{"formula": "monoclinic HfO2", "sg": "P2_1/c", "case": "Ag-on-Hf substitution, net magnetization 0 μB (q = +1), 1 μB (q = 0)", "xc": "HISS", "remark": "one charge is never the lowest (negative U); one vibration describes it poorly; from an extrapolated curve; such values missed their lab check", "Huang Rhys factor (charge +1, from the geometry of charge 0)": 49}
{"formula": "wurtzite AlN", "sg": "P63mc", "case": "interstitial Ru, with the pure elements as reservoirs", "xc": "HSE06", "remark": "a lower state may be missing; a hybrid suits this metal reservoir poorly; not checked against measurements", "formation energy with Fermi level at valence band top (charge -1) [eV]": 13.04}
{"formula": "single Cu adatom at a B-type step on Cu(111) with In in every other edge site", "xc": "RPBE", "remark": "the adatom is metastable, as it's lower once it enters or rearranges the surface; the added element's arrangement is assumed", "energy at the step's foot relative to the terrace [eV]": -0.469}
{"formula": "free-standing ZrO2 slab (parent phase: monoclinic P21/c, orientation: (-111), cation layers: 5)", "case": "NH-for-O exchange at a coverage of 4 per 44 Å² on each surface", "xc": "r2SCAN+rVV10", "remark": "not checked against measurements; sensitive to the arrangement of H", "magnitude of the difference between its faces' vacuum levels [eV]": 0.00, "change in ionisation energy from the bare film (from the bulk band edge, mean of both faces) [eV]": -1.71}
{"formula": "rs-GaN with 33.3 cation% Dy", "case": "no applied stress, one SQS realization with cell contents Ga32Dy16N48", "xc": "HSE06 on r2SCAN+rVV10 geometries", "remark": "not checked against measurements; 4f levels left out", "highest filled level relative to the wurtzite phase's (aligned at the anions) [eV]": 0.58, "lowest empty level relative to the wurtzite phase's (aligned at the anions) [eV]": -0.13}
{"formula": "SiH3 on the (111) surface of rhodium precovered with 7.0 chlorine atoms per nm²", "case": "slab area 1.01 × 10⁻¹⁴ cm² per cell", "xc": "optB88-vdW//rev-vdW-DF2", "remark": "the same calculation in rev-vdW-DF2 missed its lab check on clean surfaces; an adsorbed state may be short-lived", "formation energy (against SiH4(g) and H2(g)) [eV]": -0.83}
{"formula": "wurtzite Al0.75Sc0.25N with Zn on 4.17% of the cation sites and Si on 4.17% of the cation sites", "case": "stress-free, one quasi-random Al32Sc12Si2Zn2N48 cell", "xc": "LDA", "longitudinal sound speed along c at open circuit [km/s]": 8.94}
{"formula": "amorphous mixed oxide of indium, gallium and zinc in the atomic proportions 1:3:6", "case": "Zn atom (bonded to 5 O; 2.84 Å from the defect) at interstitial H (charge +1; as a hydroxyl; nearest metals Zn at 2.2 Å, Zn at 2.4 Å, Zn at 2.4 Å, Ga at 2.6 Å and Zn at 2.8 Å)", "xc": "r2SCAN", "remark": "not checked against measurements; a learned potential made the glass; includes a lasting rearrangement of the glass; without the cell's charged background, about 0.2 eV higher per unit of positive charge; with the core hole its sign may differ", "initial-state Zn 1s binding-energy shift (relative to its element's mean in the defect-free film) [eV]": -0.51, "initial-state Zn 1s binding-energy shift (relative to the same atom without the defect) [eV]": 0.06}